Simulation summary

α-ThSi2-type LaSi2 in I41/amd
functional: DFT-r2SCAN
theoretical density: 4.94 g cm⁻³
energy above the convex hull of competing phases: -13 meV per atom
crystal binding energy relative to isolated atoms: 5.13 eV/atom
DOS at E<sub>F</sub>: 0.44 per eV per atom
observed: density 5.14 g/cm³ (X-ray)

Sr7Nb6O21 in R-3, interstitial Cl
functional: DFT-r2SCAN
net cell magnetic moment change ΔM for one added Cl atom: 0.00 μB